First-principles data

At the r²SCAN on HSE06 geometries level, the Sc–Ge complex (Sc(Zr)–Ge(Zr)) in baddeleyite (zirconium(IV) oxide) (charge 0, spin 1/2, about C1 symmetry, nucleus: Zr with 7 O at 2.04 to 2.33 Å, 2.17 Å from the atom with the most spin) (remark: a lower, rearranged state exists; the isotropic part is numerically unsure by about 3 MHz; the isotropic part lacks core polarization; in a test radical the isotropic part was over 25% off the all-electron value) shows a ⁹¹Zr Fermi contact term A_iso of 11.1 MHz.

According to r2SCAN, the Sr–C complex (Sr(Hf)–C(O)) in ferroelectric orthorhombic hafnium(IV) oxide (charge +1, at a 3-fold site of O, C1 symmetry, local vibrational mode: the highest of 2) (remark: its lab check passed, but had no case like this) has a harmonic vibrational frequency of 1073 cm^-1, a vibrational frequency in the harmonic approximation with the defect's C labelled as ¹³C rather than ¹²C of 1047 cm^-1 and a harmonic wavenumber after ¹⁶O → ¹⁸O isotopic substitution of one oxygen atom 1.39 Å from the defect's carbon of 1057 cm^-1.